When Sc2C (Fd-3m) is calculated with GGA-PBEsol (remark: doubtful), the electron-phonon interaction constant lambda is 0.239 and the mean free path of electrons at 300 K is 4.266 nm. We ran r2SCAN meta-GGA on MgTaPt2 (Pmm2) and found that its electron-phonon interaction constant lambda is 0.765 and its mean free path of electrons at 300 K is 5.151 nm. When LiPdGa2 (Fm-3m) is calculated with r2SCAN meta-GGA (remark: doubtful: two programs disagree under PBEsol), the electron-phonon interaction constant lambda is 0.479. We ran r2SCAN meta-GGA on RuPt (Pmma) and found that its electron-phonon interaction constant lambda is 0.686 and its mean free path of electrons at 300 K is 2.812 nm. When Ru7Ir (Cmm2) is calculated with r2SCAN meta-GGA, the electron-phonon interaction constant lambda is 0.450 and the mean free path of electrons at 300 K is 7.805 nm. We ran GGA-PBEsol on L21 AuAgZn2 and found that its electron-phonon interaction constant lambda is 0.429 and its mean free path of electrons at 300 K is 13.80 nm. We ran r2SCAN meta-GGA on Mo4W3Al (Pmmm) (in the Ta4W3Al lattice) and found that its electron-phonon interaction constant lambda is 0.667 and its mean free path of electrons at 300 K is 3.230 nm. When TaW2Nb (C2/m) (on the lattice of TaW2Mo) is calculated with r2SCAN meta-GGA, the electron-phonon interaction constant lambda is 0.394 and the mean free path of electrons at 300 K is 12.24 nm. We ran GGA-PBEsol on hcp In (P6_3/mmc) (remark: doubtful) and found that its electron-phonon interaction constant lambda is 1.144. As measured, In (fct, I4/mmm) has an electron–phonon coupling constant of 0.834 (tunnelling spectroscopy). When Ti3VC2Ga2 (P3m1) is calculated with GGA-PBEsol (remark: doubtful), the electron-phonon interaction constant lambda is 0.382. We ran r2SCAN meta-GGA on InCuSb (F-43m) (remark: doubtful: two programs disagree under PBEsol) and found that its electron-phonon interaction constant lambda is 0.537.